DFT results

Task: estimate the r2SCAN shifted to the HSE06 gap result for CsRbMoO4 (P21/m).
Answer: index of refraction at 589 nm almost perpendicular to the ab-plane 1.76, index of refraction at 8° to the a-axis for a wavelength of 589 nm 1.79 and n (E ∥ b, λ = 589 nm) 1.79

Task: estimate the r2SCAN+rVV10 result for SrLa3Se4 (Cmmm).
Answer: number of electrons in occupied 5d states per La atom 2.1, number of electrons in occupied 4f states per La atom 0.2, occupied La 4f band center relative to the Fermi level -2.48 eV, number of electrons in occupied 4p states per Se atom 4.7 and occupied Se 4p band center relative to the Fermi level -4.38 eV